Q: What does PBE give for the (111) surface of antifluorite Rh<sub>2</sub>P (thickness t = 15.8 Å) (remark: doubtful: it includes the strain energy of another functional's geometry)?
A: The E<sub>surf</sub> is 1.48 J m⁻².

Task: estimate the r²SCAN result for a neutral Mn vacancy in rutile MnF2 (space group P42/mnm) (24-atom cell).
Answer: mean radial shift ⟨Δr⟩ of the defect's first neighbours (negative if inward) 0.241 Å and displacement d<sub>max</sub> of the most displaced host atom 0.314 Å

Task: estimate the MACE-MPA-0 (machine-learned potential) result for the (11-20) surface of Si<sub>2</sub>CGe (space group R3m, No. 160) (thickness t = 3.4 Å).
Answer: E<sub>surf</sub> 0.67 J m⁻²

Task: estimate the vdW-DF-cx result for the (010) surface of NiSi (space group Pmmn, No. 59) (thickness t = 11.4 Å).
Answer: density of states within about 0.2 eV of the Fermi energy 0.349 states/eV per atom

Task: estimate the PBE result for the (010) surface of HfMo (space group Cmmm) (14.7 Å film).
Answer: E<sub>surf</sub> 1.57 J m⁻²

Task: estimate the LDA result for HgCdTe2 (space group I-42d) (remark: doubtful: the k-mesh, or the interpolation on it, may be too coarse).
Answer: G<sub>Hill</sub> 11.97 GPa, isotropic Young's modulus in the Voigt–Reuss–Hill (VRH) scheme 33.22 GPa, C11 58.18 GPa, C12 44.26 GPa, C13 44.17 GPa and C33 59.24 GPa

Q: What does BLYP give for LiNiOS (space group P3m1)?
A: The density of states within about 0.2 eV of the Fermi energy is 0.667 states/eV per atom and the mean Fermi velocity ⟨v<sub>F</sub>⟩ is 2.573 10⁵ m/s.

Task: estimate the HSE06 result for the (11-20) surface of NaSnN (space group P63mc) (6.6 Å film).
Answer: ionisation energy 3.79 eV

Q: What does PW91 give for theta-CuGa2 (space group P4/mmm)?
A: The density of states within about 0.2 eV of the Fermi energy is 0.252 states/eV per atom and the mean Fermi velocity ⟨v<sub>F</sub>⟩ is 11.28 10⁵ m/s.

Task: estimate the PBEsol result for the (11-20) surface of PtSeTe (space group P3m1) (5.9 Å film).
Answer: density of states within about 0.2 eV of the Fermi energy 0.340 states/eV per atom

Q: What does MACE-MPA-0 (machine-learned potential) give for In<sub>3</sub>AlP<sub>3</sub>As (space group Amm2, No. 38)?
A: The atomic volume is 25.6 Å³ per atom.

Q: What does PBE give for the (110) surface of ordered In<sub>0.25</sub>Al<sub>0.75</sub> (space group Pmmm, No. 47) (thickness t = 7.2 Å) (remark: doubtful)?
A: The density of states within about 0.2 eV of the Fermi energy is 0.484 states/eV per atom.